Q: What does RPBE give for O replacing Se adjacent to Ta replacing W (O_{Se}–Ta_{W}) in 2H-tungsten diselenide (2H polytype, at the measured lattice, charge -1, Cs symmetry, local vibrational mode: the highest of 4)?
A: The harmonic vibrational frequency is 497 cm⁻¹.

Task: estimate the DFT-PBEsol result for the band of the Si-O stretch of OH bonded to Si (the lower in wavenumber of 2 such; one mode per cell) at the reacting site after the step O-H* + Hf(MeCp)2Me(OMe) → O-Hf(MeCp)2(OMe)* + CH4 on α-cristobalite SiO2(101) with 4.9 single silanols per nm² (1.6 nm² cell) (remark: such values missed their lab check in r2SCAN+rVV10; another conformer than in r2SCAN+rVV10; the product may have lower forms).
Answer: harmonic frequency 922 cm⁻¹

Task: estimate the DFT-r2SCAN result for P on N's site next to interstitial N in wurtzite GaN in P63mc (charge -1, C1 symmetry, local vibrational mode: the 2nd highest of 3 found about its light atoms, in a phonon gap) (remark: its lab check passed, but had no case like this).
Answer: harmonic vibrational frequency 399 cm⁻¹ and localised-mode wavenumber in the harmonic approximation for ¹⁵N rather than ¹⁴N on the defect's N site 392 cm⁻¹

Task: estimate the r2SCAN+rVV10 result for the band of the umbrella of CH3 bonded to Si (3 modes per cell) at the reacting site after the step O-H* + SiMe3(NMe2) → O-SiMe3* + HNMe2 on hydroxylated h-La₂O₃(0001) (10.0 OH nm⁻²) (1.2 nm² cell) (remark: such values missed their lab check in r2SCAN+rVV10; one of several forms of this termination; the product may have lower forms).
Answer: harmonic band position averaged over modes with intensities as weights 1256 cm⁻¹ and harmonic freq. (deuterated, H → D) 999 cm⁻¹

Q: What does HSE06 at r2SCAN's lattice give for Ge on Al's site next to Si on Al's site in α-Al2O3 in R-3c (charge -2, C3 symmetry, local vibrational mode: the 2nd highest of 2) (remark: its lab check passed, but had no case like this; may lie within the host's longitudinal optical band)?
A: The harmonic vibrational frequency is 914 cm⁻¹.

Q: What does DFT-HSE06 give for N replacing S adjacent to N replacing S (N_{S}–N_{S}) in 2H-tungsten disulfide (2H polytype, at the measured lattice, charge 0, Cs symmetry, local vibrational mode: the 2nd highest of 8, shared by the defect's N and N)?
A: The harmonic vibrational frequency is 623 cm⁻¹.

Task: estimate the rev-vdW-DF2 result for the band of the rock of NH2 bonded to Si (2 modes per cell) at the reacting site before the step N-HfCl(NH2)2* + NH3 → N-Hf(NH2)3* + HCl (earlier: HfCl4 binds at N-H and loses Cl as HCl, then NH3 replaces the grafted group's Cl with NH2, releasing HCl (twice)) on (0001)-oriented β-Si₃N₄ with 6.0 NH₂ and 6.0 NH surface species per nm² (1.5 nm² cell) (remark: such values missed their lab check in r2SCAN+rVV10).
Answer: harmonic band position averaged over modes with intensities as weights 895 cm⁻¹

Q: What does rev-vdW-DF2 give for the band of the umbrella of CH3 bonded to Ge (one mode per cell) at the reacting site after the step GeH3CH3(g) → GeH2CH3* + H* (at the two atoms of one dimer (bare Si and bare Si)) on pristine Si(001)(2×1) (2.4 nm² cell) (remark: the product may have lower forms)?
A: The harmonic frequency is 1216 cm⁻¹.

Q: What does DFT-r2SCAN give for C replacing As adjacent to Te replacing As (C_{As}–Te_{As}) in zinc-blende gallium arsenide (charge 0, Cs symmetry, local vibrational mode: the highest of 3, mainly a stretch of Ga-C)?
A: The harmonic vibrational frequency is 589 cm⁻¹, the harmonic vibrational frequency (64-site supercell, single k-point) is 581 cm⁻¹ and the ω_harm (¹²C → ¹³C at the defect's C) is 567 cm⁻¹.

Task: estimate the DFT-r2SCAN result for a substitutional Si impurity adjacent to O at an interstitial site (Si_{Ge}–Oᵢ) in alpha-germanium (at the measured lattice, charge 0, Cs symmetry, local vibrational mode: the 3rd highest of 4, mainly a stretch of Ge-Si).
Answer: harmonic vibrational frequency 415 cm⁻¹, harmonic vibrational frequency (64-site supercell, single k-point) 416 cm⁻¹ and harmonic frequency with the defect's ²⁸Si replaced by ³⁰Si 404 cm⁻¹

Q: What does DFT-r2SCAN give for Ti replacing Hf adjacent to H at an interstitial site (Ti_{Hf}–Hᵢ) in monoclinic hafnia (charge 0, C1 symmetry, local vibrational mode: the 2nd highest of 3, a bend or wag of H across its bond to O)?
A: The harmonic vibrational frequency is 950 cm⁻¹ and the harmonic vibrational frequency with ¹⁸O substituted for ¹⁶O at an O site 0.98 Å from the defect H atom is 948 cm⁻¹.

Task: estimate the DFT-r2SCAN result for P replacing S (P_{S}) in zinc-blende ZnS in No. 216 (charge -1, Td symmetry, local vibrational mode: the highest of 2, 3-fold degenerate).
Answer: harmonic vibrational frequency 396 cm⁻¹ and harmonic vibrational frequency (64-site supercell, single k-point) 398 cm⁻¹